Simulation summary

compound  space group  system  method  remark  result
Ga on Hf's site near the interface of amorphous HfO2 on amorphous InGa3Zn2O8  -  1.5 Å into the amorphous HfO2 from interface 2, at a site bonded to 6 O  HSE06 hybrid DFT  one site in one model; shallow levels aren't counted  preferred charge state for a Fermi level at the valence band top of amorphous InGa₃Zn₂O₈ 1 e; thermodynamically stable charge state for E_F at the a-InGa₃Zn₂O₈ CBM -1 e
a-InGaZnO₄ obtained at a quenching rate of 270 K ps⁻¹  -  Ga atom (bonded to 5 O; to 4 O without the defect; 3.98 Å from the defect) at an O vacancy with one H 3.5 Å away (charge -1; as H on metal; the missing O was bonded to 1 In and 3 Zn; the metals nearest to the vacant site are In at 1.6 Å, In at 1.8 Å, Zn at 2.0 Å, Zn at 3.6 Å and In at 3.9 Å)  r2SCAN meta-GGA  such values missed their lab check; a learned potential made the glass; metals trap two of the electrons, and in HSE06 such forms are almost never as stable as charge +1; includes a lasting rearrangement of the glass; the sign means little, as η is near 1  C_Q(⁷¹Ga) 19.5 MHz; asymmetry parameter η of the electric field gradient tensor 0.90
amorphous Ga-Zn oxide (Ga:Zn = 1:1)  -  O atom (bonded to 3 Ga; 3.29 Å from the defect) at interstitial H (charge -1; as a hydroxyl; nearest metals Zn at 2.4 Å, Ga at 2.4 Å, Zn at 2.4 Å, Zn at 2.6 Å and Ga at 3.2 Å)  HSE06 on r2SCAN geometries  such values missed their lab check; a learned potential made the glass; metals trap two of the electrons; includes a lasting rearrangement of the glass  electric quadrupole coupling constant C_Q of the O-17 nucleus 5.23 MHz
Ru(0001), with a quarter layer of O in hcp hollows (2×2)  -  band of the C-H stretch of CH3 bonded to C (the higher in wavenumber of 2 such; one mode per cell) at the reacting site after the step ZnEt2 → ZnEt* + Et*, 1.0 nm² cell  r2SCAN+rVV10  the product may have lower forms  avg. bond length (stretching bonds) 1.097 angstrom; Cartesian spring constant between the bonded atoms along the internuclear axis 29.1 eV/Å²
2H-MoTe₂  -  B replacing Mo (B_Mo), best-case growth conditions for incorporation, μ_B = -0.23 eV and μ_Mo = -0.92 eV with the elemental standard states as zero  r2SCAN+rVV10 with HSE06 band edges  not checked against measurements  energy of formation for net charge +1 with the electron chemical potential at the VBM 3.24 eV; energy of formation for net charge 0 with the electron chemical potential at the VBM 3.34 eV; energy of formation for net charge -1 with the electron chemical potential at the VBM 3.95 eV; formation energy with the Fermi level at midgap 3.34 eV
O vacancy near the interface of SiO₂ on 4H-SiC, polar (0001)/(000-1) faces  -  3.5 Å into the amorphous SiO2 from interface 1, the Si face, (0001), of 4H-SiC against SiO2, total charge 0, reaction: Si-Si + NH3 → Si-NH2 + H-Si  HISS  one path at one site in one model; the bonds that change differ from those named; more than one step, with one saddle converged; not checked against measurements  TS energy referenced to the separated reactants, neutral site and gas-phase NH₃ 3.37 eV
N₂H₄(ad) → 2 NH₂(ad) on Rh(111) (CO precoverage: 9.9 nm⁻²)  -  supercell area of 1.01 nm²  harmonic transition-state theory on r2SCAN+rVV10//rev-vdW-DF2  the same calculation in rev-vdW-DF2 missed its lab check on clean surfaces' barriers; the slab's lower magnetic state isn't used  log10(k_1/s⁻¹), forward step, T = 200 °C 0.1; log10(k_1/s⁻¹), forward step, T = 300 °C 2.5; log10(k_1/s⁻¹), forward step, T = 400 °C 4.2; log10 of the backward rate constant in site⁻¹ s⁻¹ at 300 °C and unit coverages -0.5
O monovacancy near the interface of SnO(001) capped with amorphous Al₂O₃  -  z = 6.1 Å into a-Al₂O₃ (z = 0 at interface 2), bonding neighbors: 3 Al  r2SCAN+rVV10  one site in one model; one charge is only metastable; not converged with the cell's size; the same calculation in HSE06 missed its lab check  (+1/0) charge transition level above the VBM of SnO -0.11 eV
amorphous In-Zn-O with In:Zn = 1:3  -  O atom (bonded to 4 Zn; to 1 In and 3 Zn without the defect; 3.93 Å from the defect) at an O vacancy holding one H (charge -1; as H on metal; the missing O was bonded to 2 In and 2 Zn; nearest metals Zn at 2.1 Å, In at 2.2 Å, In at 2.3 Å, Zn at 2.8 Å and Zn at 3.0 Å)  LAK on r2SCAN geometries  such values missed their lab check; a learned potential made the glass; it may ionize in a larger cell; metals trap two of the electrons, and in HSE06 such forms are almost never as stable as charge +1  electric quadrupole coupling constant C_Q of the O-17 nucleus -2.44 MHz
amorphous In-Ga-Zn-O (In:Ga:Zn = 4:1:1)  -  O atom (bonded to 3 Ga; to 1 In and 3 Ga without the defect; 2.68 Å from the defect) at interstitial H (charge -1; as a hydroxyl; nearest metals In at 2.6 Å, In at 2.7 Å, In at 2.7 Å, In at 2.7 Å and In at 2.7 Å)  r2SCAN meta-GGA  not checked against measurements; a learned potential made the glass; the structure isn't a minimum in HSE06; it may ionize in a larger cell; metals trap two of the electrons, and in HSE06 such forms are almost never as stable as charge +1; without the cell's charged background, about 0.2 eV higher per unit of positive charge; with the core hole its sign may differ  initial-state oxygen 1s core-electron binding energy minus its mean value in the film without defects 0.60 eV; O 1s BE shift (initial state only, same atom, defective minus pristine) -0.20 eV
TiN/o-HfO₂/TiN stack in short circuit ((001)-oriented Pca2_1 film, Ti-terminated (111) electrodes)  -  8 cation planes thick, rock-salt TiN strained to fit the film, abrupt single-domain model, polarization counted from cubic fluorite, with 1/2 O added and 1/2 H added for each outermost cation at its top interface, polarized toward the top interface  RPBE on r2SCAN+rVV10 geometries  not checked against measurements  shift in the top-electrode electron injection barrier, referenced to the stoichiometric interface -0.10 eV
Si  -  Au–Te complex (Au_Si–Te_Si), global-minimum configuration found for each charge state  HSE06 hybrid DFT  -  ΔE_f (q = 0) at a hydrostatic volume change ΔV/V_0 = -1.5% 150 meV; ΔE_f (q = 0) at a hydrostatic volume change ΔV/V_0 = +1.5% -147 meV; formation energy shift for q = 0 under -2% in-plane biaxial strain on (001), energetically preferred orientation 154 meV; formation energy shift for q = 0 under +2% in-plane biaxial strain on (001), energetically preferred orientation -348 meV; change in defect formation energy at -1% strain under uniaxial stress along [110] for charge state 0, most favorable orientation 3 meV; change in defect formation energy at +1% strain under uniaxial stress along [110] for charge state 0, most favorable orientation -104 meV
(2×1)-reconstructed Ge(100) surface with each dimer atom capped by a single F  -  etch step (*Ge)GeF3 + HF(g) → *GeH + GeF4(g) (HF breaking the last Ge-Ge back bond; once the site has reacted with 2 F2), cell area 1.28 nm²  rev-vdW-DF2//r2SCAN+rVV10  not checked against measurements; may include the relief of strain in an etched pit; other bonds change too  ΔE_rxn from isolated reactants to adsorbed products (before desorption) 0.04 eV; E_des of the gaseous product 0.38 eV
near-interface In vacancy at HfO₂ on In-terminated InAs(001)  -  6.7 Å into the InAs from interface 2, the lower cation-terminated (001) face of InAs against HfO2, at a site bonded to 4 As  r2SCAN meta-GGA  one site in one model; shallow levels aren't counted; the defect moves or rebonds away from this site  stable charge state across the InAs band gap 1 e
4H-SiC  P6₃mc  vacancy–F complex (V_Si–Fᵢ), Si(h) site, total magnetization 1 μ_B (q = 0) and 2 μ_B (q = -1)  r2SCAN meta-GGA  the spin is unsure; may be a broken-symmetry spin state; such barriers missed their lab check, and real ones can be far lower  classical e⁻ capture barrier (CCD curve crossing, q_initial = 0) 0.99 eV; electron capture barrier from Marcus theory (initial charge state 0) 0.91 eV; classical barrier to hole trapping by the defect in charge state -1, from configuration-coordinate curves 1.55 eV; Marcus-theory energy barrier to hole capture, initial charge -1 1.54 eV
the gas-phase protolysis BBr2F + HF → BBrF2 + HBr  -  -  ωB97X-D3(BJ)  -  reaction entropy ΔS_r (298 K, 1 bar) 1.8 J/(mol K); reaction zero-point energy change ΔE_ZPE -2.8 kJ/mol